Simulation summary

At the DFT-LDA level, SnPbSi3Ge5 (Cm, No. 8) (remark: doubtful: the gap is so narrow that the bands may be crossed or inverted) shows a calculated band gap of 0.1 eV.